the fourth transition state in the aqueous cleavage of the Si-N bond of Si(NH2)2F-N(SiH3)2 (a cluster model of silicon nitride) by H2PO4⁻, 3 further explicit waters, etchant at 1 mol/L, associative path; at this point: H transfer
functional: B3LYP-D4/C-PCM
Si-N bond distance (bond to the leaving group): 1.949 Å
absolute value of the imaginary frequency: 1019 cm-1

a-InGaO (In:Ga = 1:5), O atom (bonded to 1 In and 2 Ga; 3.97 Å from the defect) at an O vacancy (charge +2; the missing O was bonded to 3 Ga; nearest metals Ga at 1.9 Å, Ga at 2.2 Å, Ga at 2.8 Å, Ga at 3.0 Å and Ga at 3.3 Å)
functional: LAK on r²SCAN geometries
remark: such values missed their lab check; a learned potential made the glass; includes a lasting rearrangement of the glass
¹⁷O C_Q: 5.09 MHz

Ir(MeCp)(cod) adsorbed on Ir(211) precovered with 7.7 NH per nm², 1.82 nm² cell, cod: 1,5-cyclooctadiene
functional: r²SCAN+rVV10//rev-vdW-DF2
remark: the same calculation in rev-vdW-DF2 missed its lab check on clean surfaces; an adsorbate's ring lies on the surface, and has nearly left its metal; it binds differently on the clean surface
change in E_ads with respect to the pristine surface (positive = less strongly bound): 3.80 eV

F-43m CdTe host with copper incorporated at 6.25% of the cadmium lattice positions (9.0×10²⁰ cm⁻³), periodic dopant array, charge state q = 0, cell fixed to the undoped r2SCAN+rVV10 lattice, no SOC
functional: DFT-r2SCAN
remark: not checked against measurements
Fermi energy measured down from the top of the valence band in the dopant-free host with as many holes and a uniform neutralizing background: 0.196 eV

monoclinic ZrO2 in P21/c, hafnium-aluminum pair (Hf_Zr–Al_Zr), q = 0, S = 1/2, approximately C1 symmetry
functional: r²SCAN on HSE06 geometries
remark: a lower, rearranged state exists
sum of Al atomic spin populations: -0.01 electrons
sum of Hf atomic spin populations: 0.00 electrons
sum of O atomic spin populations: 1.04 electrons
sum of Zr atomic spin populations: -0.03 electrons

TiN in Fm-3m, A step (close-packed, with a square microfacet) on the N-ended (111) surface, unreconstructed, one layer high
functional: LDA on rescaled PBEsol geometries
remark: the same calculation in r2SCAN+rVV10 missed its lab check; the unreconstructed terrace may be unstable against steps
E_step per unit length (extrapolated to L → ∞ from terrace widths L = 4.3–12.0 Å): -335.1 meV/Å

hydroxylated bixbyite Y2O3(111), with 3.1 bridging OH per nm², C atom (in C5HF6O2; bonded to H and 2 C) of reacted hexafluoroacetylacetone (enol) (split into C5HF6O2 (on Y) and H (on O)), coverage 0.52 per nm²
functional: r²SCAN ΔSCF on r²SCAN+rVV10 geometries
remark: not checked against measurements; other products may be lower; less sure, as electrons probably drifted into a level that the hole pulls down
chemical shift ΔEb of the C 1s binding energy relative to the C site bonded to H and 2 C in gas-phase hfacH: -2.47 eV
final-state (screening) part of the C 1s shift (relative to C bonded to H and 2 C in gaseous Hhfac): -1.20 eV

the reaction SiH4* → SiH3* + H* on Si-terminated Mo3Si(110) precovered with 7.4 Br per nm², 1.35 nm² cell
functional: RPBE//rev-vdW-DF2
activation energy from the adsorbed reactant: 1.38 eV
transition-state energy relative to the gas-phase reactant: 1.48 eV

clean Au(111), ordered monolayer of the phosphonic acid C4H11O3P (R-PO(OH)2 → RPO3* + H2, R = butyl), coverage 4.58 molecules nm⁻², 1 per surface cell
functional: optB88-vdW on rev-vdW-DF2 geometries
remark: not checked against measurements; noisy by about 0.05 eV; without the herringbone reconstruction
work function of the bare surface: 5.46 eV

Ir(CH2CHCH2)(CO)3 + CH3CH2I → Ir(CH2CHCH2)(C2H5)I(CO)3 (gas phase, oxidative addition)
functional: PBE0-D3(BJ)//ωB97X-D3(BJ)
remark: the same calculation in ωB97M-V missed its lab check on transition metals' reaction enthalpies
reaction enthalpy ΔHr (298 K): -38.4 kJ/mol

hydroxylated hexagonal La2O3(0001) (10.0 OH/nm²), surface O atom (bonded to H and 2 La, and to Zr of the adsorbate; donating an H bond to O; 0.1 Å below the adsorbate-free surface's top heavy atom) beside the adsorbed product of the step O-H* + O-Zr(C5H5)(NMe2)2* → (O)2Zr(C5H5)(NMe2)* + HNMe2 (earlier: ZrCp(NMe2)3 binds at O-H and loses NMe2 as HNMe2), θ = 0.83 nm⁻²
functional: PBEsol ΔSCF on r²SCAN+rVV10 geometries
remark: its lab check passed, but had no case like this; one of several forms of this termination; the surface is metastable, as it has a lower form; the product may have lower forms; a little less sure, as it converged slowly
O 1s core-level binding energy (CLBE, from the surface's pre-adsorption vacuum level, aligned to one measured peak): 534.64 eV

yttrium-doped HfO2 in the polar Pca2_1 phase, Y on 6.25% of cation sites with compensating V_O on 1.56% of O sites, ε = +1% (biaxial), (111) film, Hf30Y2O63 SQS supercell, uniform P reversal, oxygen moving across the cation planes via a Pbcm structure
functional: r²SCAN+rVV10
remark: this method missed its lab check; real films switch at far lower fields
intrinsic Ec from the steepest slope of the path (forward): 19.8 MV/cm
homogeneous-switching coercive field from the path's steepest slope, backward: 18.7 MV/cm